Simulation summary

PET-OMAD-S (machine-learned potential) run on CrSi2-type TaGe₂, at 20 GPa finished: softest optical mode frequency at q = 0 (negative if unstable) = 106.5 cm-1
DFT (LDA) run on Au2 Ba1 Se2 Si1 Te2 (C2) (remark: doubtful: it relaxed to a cell whose proportions differ from the given one's by over 8%) finished: atomic volume = 28 A^3/atom
LAK run on B2 Nb1 (I4₁/amd) finished: density of states within about 0.2 eV of the Fermi energy = 0.325 states/eV per atom
DFT (LDA) run on α-FeSi₂, -2.4% biaxial strain in the (001) plane, other dimensions held (remark: without LO-TO splitting) finished: top zone-centre optical mode = 583 cm-1
r2SCAN+SOC run on C2 In1 Sc4 Si1 (P6̄m2) finished: density of states within about 0.2 eV of the Fermi energy = 0.369 states/eV per atom
HISS run on ZrAg2In4 (P4/mmm) finished: density of states within about 0.2 eV of the Fermi energy = 0.266 states/eV per atom
r2SCANh+SOC run on ordered Rb₀.₅Cs₀.₅ZnP (P3̄m1) finished: theoretical minimum vertical band gap = 1.562 eV
DFT (r2SCAN) run on Ga1 N1 V1 Zr2 (Cmc2₁) finished: E_f = -1.0 eV atom⁻¹
DFT (PBEsol) run on GaAl2P2As (I-4m2), +4.5% uniaxial strain along [110], other dimensions held finished: strain-induced change in total energy = 15.65 meV per atom, uniaxial stress (tension positive) = 5.287 GPa
MGGAC run on MgCd2C3N6 (C2/m) finished: hole effective mass (harmonic mean over directions) = 0.914 m0
hybrid DFT (HSE06) run on F6 Ti1 Zn1 (C2/m) (remark: doubtful) finished: hole effective mass (harmonic mean over directions) = 1.170 m0
rMS-RPBEl run on ordered Ba₀.₅Sr₀.₅S₀.₂₅Se₀.₇₅ (Pmmm) finished: E_f = -2.1 eV atom⁻¹